{"compound": "orthorhombic PrMnPb", "space_group": "Pnma, No. 62", "method": "GGA-PBE", "formation energy [eV/atom]": -0.14}
{"compound": "monoclinic GaAlO3", "space_group": "Cm, No. 8", "method": "GGA-PBE", "formation energy [eV/atom]": -2.41}
{"compound": "monoclinic HfV2C3", "space_group": "C2/m, No. 12", "method": "GGA-PBE", "formation energy [eV/atom]": -0.54}
{"compound": "rhombohedral CoNiSi4", "space_group": "R-3m, No. 166", "method": "DFT-LDA", "remark": "doubtful: it includes the strain energy of another functional's geometry", "formation energy [eV/atom]": -0.58}
{"compound": "In4Ga4SSe7", "space_group": "P3m1", "method": "MACE-MPA-0 (machine-learned potential)", "remark": "doubtful: it includes the strain energy of another functional's geometry", "formation energy [eV/atom]": -0.53}
{"compound": "LiPb2ReO6", "space_group": "Fm-3m", "method": "GGA-PBEsol", "formation energy [eV/atom]": -1.54}
{"compound": "trigonal Zr2SSe3", "space_group": "P3m1, No. 156", "method": "PBE+D3(BJ)", "formation energy [eV/atom]": -1.42}
{"compound": "tetragonal Er12Fe2In3", "space_group": "I4/mmm, No. 139", "method": "GGA-PBE", "formation energy [eV/atom]": -0.23}
{"compound": "trigonal AgCuSn2", "space_group": "P3m1, No. 156", "method": "MACE-MPA-0 (machine-learned potential)", "formation energy [eV/atom]": 0.01}
{"compound": "trigonal YGaN2", "space_group": "P3m1, No. 156", "method": "GGA-PBE", "remark": "doubtful: it includes the strain energy of another functional's geometry", "formation energy [eV/atom]": -0.99}
{"compound": "GaAlAsSb", "space_group": "P3m1", "method": "GGA-PBEsol", "formation energy [eV/atom]": -0.22}
{"compound": "ZnSe2O5", "space_group": "C2/c", "lab value": "ZnSe2O5 (Pbcn): formation enthalpy -888.3 kJ/mol (298 K, approximate, derived from dissolution enthalpy, acid solution calorimetry)", "method": "SevenNet-l3i5 (machine-learned potential)", "formation energy [eV/atom]": -0.92}
{"compound": "trigonal In3GaN4", "space_group": "P3m1, No. 156", "method": "GGA-PBE", "remark": "doubtful: it includes the strain energy of another functional's geometry", "formation energy [eV/atom]": 0.03}
{"compound": "hexagonal ScIn2P2As", "space_group": "P-6m2, No. 187", "method": "DFT-LDA", "remark": "doubtful: it includes the strain energy of another functional's geometry", "formation energy [eV/atom]": -0.23}
{"compound": "monoclinic B8N7P", "space_group": "Pm, No. 6", "method": "PET-MAD-S 1.6 (machine-learned potential)", "formation energy [eV/atom]": -0.97}
{"compound": "orthorhombic Cu5AgSn2", "space_group": "Pmm2, No. 25", "method": "r²SCAN", "remark": "doubtful: it includes the strain energy of another functional's geometry", "formation energy [eV/atom]": 0.07}
{"compound": "hexagonal LuRh3Ni3P4", "space_group": "P-6m2, No. 187", "method": "GGA-PBE", "formation energy [eV/atom]": -0.75}
{"compound": "hexagonal HgTe", "space_group": "P63/mmc, No. 194", "lab value": "HgTe (F-43m): formation enthalpy -7.6 kcal/mol (298 K)", "method": "PET-MAD-S 1.6 (machine-learned potential)", "remark": "doubtful: it relaxed to a cell whose proportions differ from the given one's by over 8%", "formation energy [eV/atom]": -0.07}
{"compound": "trigonal CdMnS2", "space_group": "P3m1, No. 156", "method": "MACE-MPA-0 (machine-learned potential)", "formation energy [eV/atom]": -0.59}
{"compound": "orthorhombic NbTiO4", "space_group": "Pmn21, No. 31", "method": "r²SCAN+rVV10", "remark": "doubtful: it includes the strain energy of another functional's geometry", "formation energy [eV/atom]": -3.14}
{"compound": "trigonal Mg2Cd2S3Se", "space_group": "P3m1, No. 156", "method": "SevenNet-l3i5 (machine-learned potential)", "formation energy [eV/atom]": -1.00}
{"compound": "rhombohedral Ta3WMo3", "space_group": "R3m, No. 160", "method": "PET-OMat-S (machine-learned potential)", "formation energy [eV/atom]": -0.14}
{"compound": "CaSnSe2Te", "system": "isolated sheet", "method": "optB86b-vdW", "remark": "doubtful: it includes the strain energy of another functional's geometry", "formation energy [eV/atom]": -0.60}
{"compound": "tetragonal In2CN", "space_group": "P4/mmm, No. 123", "method": "PET-MAD-S 1.6 (machine-learned potential)", "formation energy [eV/atom]": 0.76}
{"compound": "BVCSn", "space_group": "R3m", "method": "r²SCAN+rVV10", "remark": "doubtful: it includes the strain energy of another functional's geometry", "formation energy [eV/atom]": 0.25}
{"compound": "trigonal PbZnSeTe", "space_group": "P3m1, No. 156", "method": "PET-OMat-S (machine-learned potential)", "formation energy [eV/atom]": -0.42}
{"compound": "tetragonal ScCrGa2", "space_group": "P4/mmm, No. 123", "method": "MACE-MPA-0 (machine-learned potential)", "remark": "not the ground state", "formation energy [eV/atom]": -0.22}
{"compound": "orthorhombic NbWV2Ge8", "space_group": "Pmmm, No. 47", "method": "AM05", "formation energy [eV/atom]": -0.20}
{"compound": "trigonal PbSb4Te7", "space_group": "P-3m1, No. 164", "method": "DFT-LDA", "remark": "doubtful: it includes the strain energy of another functional's geometry", "formation energy [eV/atom]": -0.17}
{"compound": "cubic AuBi3", "space_group": "Fm-3m, No. 225", "method": "SevenNet-0 (machine-learned potential)", "formation energy [eV/atom]": 0.15}
{"compound": "BaSr2MgSi2O8", "space_group": "P-3m1", "method": "r²SCAN", "formation energy [eV/atom]": -3.27}
{"compound": "monoclinic Al2SbBi", "space_group": "Pm, No. 6", "system": "ordering with Pm symmetry, 56% of pairs unlike", "method": "PET-OMat-S (machine-learned potential)", "formation energy [eV/atom]": -0.02}